Task: estimate the r2SCAN result for the interstitially B-doped Σ5 (210)[001] symmetric tilt GB in CsCl-type NiAl (5.45 at/nm² of solute) (remark: the solute changed the boundary's structure).
Answer: shortest B–Ni interatomic distance 2.04 angstrom, shortest B–Al interatomic distance 2.27 angstrom, net Bader charge of the B solute atom -1.00 e and GB expansion along the plane normal, referenced to the clean GB 0.20 angstrom